Formula  Space group  Case  Theory  Remark  Calculated energy gap [eV]
SnPbGe2CSi3  Pm  -  HSE06  -  0.00
La₂O₂PSbZn₂  P4mm  under uniaxial strain of +3% in the [100] direction, other dimensions fixed  r2SCAN  -  0.16
Br₂K  C2/m  -  BLYP  doubtful  1.90
half-Heusler AsHfIr  -  -  PBE0  doubtful: the run may have ended in a false, metastable or unconverged electronic or spin state  0.00
HfN₂Sr  P4/nmm  -  HSEsol  -  2.47
Br₄CsGeRb  I4mm  +2% isotropic strain within the (110) plane  GW (G0W0 from r2SCAN)  -  2.29
AgCuLaSc  F4̄3m  -  HSEsol  -  0.00
BiK₂Li₄Sb  Pmm2  -1.5% [001] uniaxial strain  HSE06  -  1.12